{"formula": "gas-phase reaction HfCp2Cl2 + cyclo[NHSiH2NHSiH2] → Hf(cyclo[NSiH2NHSiH2])Cp2Cl + HCl", "case": "second reactant: a molecular model of a silazane ring of two Si; surface modeled: silicon nitride", "xc": "ωB97X-D3(BJ)", "length of the reacting Hf–Cl bond in the first reactant [angstrom]": 2.41, "Mayer bond order (MBO) of the reactive Hf–Cl bond in the first reactant": 1.03, "q_Hirshfeld(Hf) in the first reactant [e]": 0.51}
{"formula": "gaseous HfCl(OMe)⁻", "case": "doublet, anion of: chloro(methoxo)hafnium", "xc": "ωB97X-D3(BJ)", "Hf–Cl interatomic distance [angstrom]": 2.453, "Hf–O interatomic distance [angstrom]": 1.949, "θ(Cl–Hf–O) [deg]": 180}